Simulation summary

Crystal & System & Theory & Remark & Result \\
\hline
cod adsorbed on Rh(100) & cod: 1,5-cyclooctadiene & r²SCAN+rVV10//rev-vdW-DF2 & the same calculation in rev-vdW-DF2 missed its lab check & energy of adsorption (negative = exothermic) -2.82 eV; formation energy w.r.t. CH$_4$(g) + H$_2$(g) 6.39 eV \\
a-In-Zn-O (cation ratio In:Zn = 1:1) & Zn atom (bonded to 3 O; to 4 O without the defect; 2.40 Å from the defect) at an O vacancy holding one H (charge +1; as H on metal; the missing O was bonded to 1 In and 2 Zn; nearest metals Zn at 1.8 Å, In at 2.1 Å, Zn at 2.4 Å, Zn at 3.4 Å and Zn at 3.5 Å) & HSE06 on r²SCAN geometries & such values missed their lab check; a learned potential made the glass; the structure isn't a minimum in HSE06 & ⁶⁷Zn NMR quadrupolar coupling parameter C_Q 47.6 MHz \\
non-crystalline Ti$_{60}$Si$_{15}$C$_{25}$ & quenched from the melt & PBEsol & some light atoms bonded to each other; a learned potential made the glass & g(E$_F$) 0.71 states/(eV atom) \\
β-Si$_3$N$_4$ & Mg$_\text{Si}$–C$_\text{N}$, charge 0, spin 1/2, on the N site with 3 Si at a mean 1.73 Å, about C1 symmetry, nucleus: Mg with 3 N at 1.90 to 1.92 Å and 1 C at 2.27 Å, part of the defect, 2.27 Å from the atom with the most spin & DD-PBE0 on HSE06 geometries & the isotropic part lacks core polarization & ²⁵Mg isotropic hyperfine coupling constant -5.02 MHz; anisotropic ²⁵Mg hyperfine coupling constant b (A∥ = a + 2b) -2.25 MHz \\
unbroken Al-O bond near the interface between amorphous Al$_2$O$_3$ and SnO(001) & 1.5 Å into the amorphous Al2O3 from interface 1, total charge 0, reaction: Al-O + H2 → Al-H + H-O & RPBE + transition-state theory with a kT/h prefactor & one path at one site in one model; not checked against measurements & log10 of the forward rate constant (s⁻¹) from the ZPE-corrected barrier at 125 °C 7.8; log10 of the forward rate constant (s⁻¹) from the ZPE-corrected barrier at 400 °C 10.1; decadic logarithm of the ZPVE-corrected rate constant of the reverse reaction in s⁻¹ at 125 °C 8.0; decadic logarithm of the ZPVE-corrected rate constant of the reverse reaction in s⁻¹ at 400 °C 10.2 \\
lone Co adatom on the Ga-alloyed Al(111) surface, with Ga in 25% of top-layer sites & - & transition-state theory on RPBE with r²SCAN+rVV10's prefactor & not checked against measurements; the adatom is metastable, as it's lower once it enters or rearranges the surface; functionals disagree on its spin; the added element's arrangement is assumed; the prefactor is assumed, and may be tenfold off & rate per path of the adatom exchange mechanism with a surface-layer atom at 25 °C 1.1e+10 s⁻¹; rate per path of the adatom exchange mechanism with a surface-layer atom at 100 °C 3.6e+10 s⁻¹; rate per path of the adatom exchange mechanism with a surface-layer atom at 250 °C 1.4e+11 s⁻¹ \\
gas-phase dissociation PtCp(OH) → Pt(OH) + Cp & - & CCSD(T)//ωB97X-D3(BJ) & not checked against measurements & 0 K bond dissociation energy 3.60 eV \\
zinc blende InP & V$_\text{P}$–C$_\text{P}$, charge +2, Cs symmetry, atom: the defect's C, with 4 In as neighbours & r2SCAN & - & maximum eigenvalue of the atom's 3×3 on-site Hessian block (all other atoms frozen) 14.2 eV/Å²; on-site force constant along the intermediate principal axis (all other atoms fixed) 12.2 eV/Å²; self-force constant along the softest principal axis with the rest of the lattice frozen 9.35 eV/Å² \\